r2SCAN run on Ga3Al4 in #71 finished: imaginary part of the interband dielectric function at 0.5 eV = 125, imaginary part of the interband dielectric function at 0.75 eV = 67, imaginary part of the interband dielectric function at 1 eV = 52, imaginary part of the interband dielectric function at 1.25 eV = 51, imaginary part of the interband dielectric function at 1.5 eV = 37, imaginary part of the interband dielectric function at 2 eV = 20
r2SCAN run on Sc4Pd3Au2 in #12 finished: imaginary part of the interband dielectric function at 3 eV = 11, imaginary part of the interband dielectric function at 5 eV = 9.7
r2SCAN run on Sc3RhIn2 in Cmmm finished: imaginary part of the interband dielectric function at 3 eV = 16, imaginary part of the interband dielectric function at 5 eV = 9.6
r2SCAN run on Ca2NiRhSn4 in #38 finished: imaginary part of the interband dielectric function at 0.5 eV = 42, imaginary part of the interband dielectric function at 0.75 eV = 23, imaginary part of the interband dielectric function at 1 eV = 24, imaginary part of the interband dielectric function at 1.25 eV = 22, imaginary part of the interband dielectric function at 1.5 eV = 17, imaginary part of the interband dielectric function at 2 eV = 15
r2SCAN run on HfNi2B2 in I4/mmm finished: imaginary part of the interband dielectric function at 3 eV = 10, imaginary part of the interband dielectric function at 5 eV = 7.3
r2SCAN run on Hf10Si7 in P-31m finished: imaginary part of the interband dielectric function at 0.5 eV = 76, imaginary part of the interband dielectric function at 0.75 eV = 41, imaginary part of the interband dielectric function at 1 eV = 30, imaginary part of the interband dielectric function at 1.25 eV = 25, imaginary part of the interband dielectric function at 1.5 eV = 20, imaginary part of the interband dielectric function at 2 eV = 17
r2SCAN run on YScAu6 in C2/m finished: imaginary part of the interband dielectric function at 0.5 eV = 68, imaginary part of the interband dielectric function at 0.75 eV = 45, imaginary part of the interband dielectric function at 1 eV = 33, imaginary part of the interband dielectric function at 1.25 eV = 22, imaginary part of the interband dielectric function at 1.5 eV = 11, imaginary part of the interband dielectric function at 2 eV = 10
r2SCAN run on Fe4CoSiB2 in I4/mcm finished: imaginary part of the interband dielectric function at 3 eV = 11, imaginary part of the interband dielectric function at 5 eV = 7.6